monoclinic Ga$_4$Tl$_4$SSe$_7$ (Pm, #6), +1% (001) biaxial strain / rev-vdW-DF2 / maximum distance from S to its first-shell neighbors: 2.620 angstrom / out-of-plane strain normal to (001): -0.827 %
monoclinic CrNaTeS$_4$ (P2/m, #10), [010] axis strained uniaxially by -4.5% / PBE / maximum distance from S to its first-shell neighbors: 2.950 angstrom / strain averaged over the two transverse directions: 1.058 %
orthorhombic palladium disulfide (Pbca, #61) / rev-vdW-DF2 / maximum distance from S to its first-shell neighbors: 2.350 angstrom
RuCS (Pmn21) / PBE / maximum distance from S to its first-shell neighbors: 1.774 angstrom
CdZnS2 (Ima2) / r²SCAN / maximum distance from S to its first-shell neighbors: 2.542 angstrom
BiVS4 (P2/m), +2% biaxial strain in the (100) plane / PBE+D3(BJ) / maximum distance from S to its first-shell neighbors: 2.412 angstrom / out-of-plane strain normal to (100): -1.538 %
orthorhombic Mo$_3$TaS$_6$Se$_2$ (Imm2, #44) / PBE+D3(BJ) / maximum distance from S to its first-shell neighbors: 2.445 angstrom
demicheleite-(Cl) (bismuth thiochloride), pressurized to 1.5 GPa / r2SCAN+D3(BJ) / maximum distance from S to its first-shell neighbors: 2.694 angstrom / dilatation ΔV/V: -4.849 %
orthorhombic CuYOS (Pmm2, #25) / PBEsol / maximum distance from S to its first-shell neighbors: 2.320 angstrom
orthorhombic ReMoS$_2$Te$_2$ (Imm2, #44), +3% (001) biaxial strain / PBE / maximum distance from S to its first-shell neighbors: 2.358 angstrom / out-of-plane strain normal to (001): -4.296 %
triclinic PtPd$_3$Se$_4$S$_4$ (P$\bar{1}$, #2), -1.5% (001) biaxial strain / PBEsol / maximum distance from S to its first-shell neighbors: 2.329 angstrom / out-of-plane strain normal to (001): 4.920 %
orthorhombic VMo$_2$WS$_8$ (Imm2, #44) / r2SCAN+D3(BJ) / maximum distance from S to its first-shell neighbors: 2.401 angstrom
InS (Pnnm) / PBE / maximum distance from S to its first-shell neighbors: 2.576 angstrom
orthorhombic NbIr$_2$BiS$_8$ (Pmn2$_1$, #31), -2% (001) biaxial strain / r2SCAN+D3(BJ) / maximum distance from S to its first-shell neighbors: 2.616 angstrom / out-of-plane strain normal to (001): 1.767 %
monoclinic VTaS$_5$ (Pm, #6), pressurized to 9 GPa / PBEsol / maximum distance from S to its first-shell neighbors: 2.395 angstrom / dilatation ΔV/V: -18.49 %
orthorhombic CuLiS$_2$ (Pnnm, #58), -4.5% (010) biaxial strain / PBEsol / maximum distance from S to its first-shell neighbors: 2.202 angstrom / out-of-plane strain normal to (010): 4.706 %
orthorhombic AlCd$_2$AgS$_4$ (Pmn2$_1$, #31) / PBEsol / maximum distance from S to its first-shell neighbors: 2.533 angstrom
orthorhombic SnPbSSe (Pmm2, #25), -0.75% (001) biaxial strain / PBE / maximum distance from S to its first-shell neighbors: 3.396 angstrom / out-of-plane strain normal to (001): 0.657 %
WSTe (Cm), -1.6% uniaxial strain along [100] / PBE+D3(BJ) / maximum distance from S to its first-shell neighbors: 2.441 angstrom / strain averaged over the two transverse directions: 0.155 %
monoclinic In$_8$Te$_2$Se$_3$S$_3$ (Pm, #6), +1% (001) biaxial strain / PBE+D3(BJ) / maximum distance from S to its first-shell neighbors: 2.582 angstrom / out-of-plane strain normal to (001): -0.805 %
In2TeS (Fmmm), -1.6% uniaxial strain along [001] / r²SCAN / maximum distance from S to its first-shell neighbors: 2.503 angstrom / strain averaged over the two transverse directions: 0.409 %
orthorhombic germanium(II) sulfide (Pnma, #62), +2.4% (100) biaxial strain / rev-vdW-DF2 / maximum distance from S to its first-shell neighbors: 2.488 angstrom / out-of-plane strain normal to (100): -1.134 %
orthorhombic Na$_5$RbS$_6$ (Amm2, #38), +3% (010) biaxial strain / LDA / maximum distance from S to its first-shell neighbors: 2.150 angstrom / out-of-plane strain normal to (010): -2.440 %
monoclinic W$_2$S$_3$Se (Cm, #8), -1% (100) biaxial strain / PBE+D3(BJ) / maximum distance from S to its first-shell neighbors: 2.408 angstrom / out-of-plane strain normal to (100): 0.541 %
monoclinic Mo$_4$SSe$_7$ (Cm, #8), [010] axis strained uniaxially by -0.8% / PBE+D3(BJ) / maximum distance from S to its first-shell neighbors: 2.405 angstrom / strain averaged over the two transverse directions: 0.147 %
orthorhombic Pb$_3$SSe$_2$ (Immm, #71) / PBE / maximum distance from S to its first-shell neighbors: 3.078 angstrom
Cd4SSeTe2 (Pm), at 4 GPa / PBEsol / maximum distance from S to its first-shell neighbors: 2.527 angstrom / dilatation ΔV/V: -6.979 %
MnNiP2S6 (C2), -2.4% biaxial strain in the (001) plane / rev-vdW-DF2 / maximum distance from S to its first-shell neighbors: 2.034 angstrom / out-of-plane strain normal to (001): 1.028 %
monoclinic Cd$_3$ZnS$_4$ (Cm, #8), [001] axis strained uniaxially by +2% / PBEsol / maximum distance from S to its first-shell neighbors: 2.557 angstrom / strain averaged over the two transverse directions: -0.699 %
Sb4S3Te3 (C2/m), +2.4% uniaxial strain along [001] / PBE+D3(BJ) / maximum distance from S to its first-shell neighbors: 3.122 angstrom / strain averaged over the two transverse directions: -0.738 %
monoclinic PtHfS$_2$Te$_2$ (Pm, #6), -1% (001) biaxial strain / rev-vdW-DF2 / maximum distance from S to its first-shell neighbors: 2.612 angstrom / out-of-plane strain normal to (001): 1.095 %
orthorhombic Mn$_4$Li$_{12}$SO$_{11}$ (Amm2, #38), +3% (010) biaxial strain / PBEsol (remark: not the ground state) / maximum distance from S to its first-shell neighbors: 2.252 angstrom / out-of-plane strain normal to (010): -1.338 %